Computed values

| crystal | symmetry | case | theory | work function φ [eV] |
|---|---|---|---|---|
| YbMg2Sb2 | P-3m1 | (10-11) facet, top layer Mg, then Sb | r²SCAN+rVV10 | 2.95 |